An O atom (bonded to 1 In, 1 Ga and 2 Zn; 3.40 Å from the defect) at interstitial H (charge -1; as a hydroxyl; nearest metals In at 2.5 Å, In at 2.5 Å, In at 2.7 Å, Zn at 2.8 Å and Zn at 2.8 Å) in a-InGaZnO4 model prepared by cooling at 3 K/ps was studied in r2SCAN (remark: such values missed their lab check; a learned potential made the glass; it may ionize in a larger cell; metals trap two of the electrons, and in HSE06 such forms are almost never as stable as charge +1; includes a lasting rearrangement of the glass), where its quadrupole coupling C_Q of ¹⁷O equals 3.63 MHz and its field-gradient asymmetry η equals 0.51.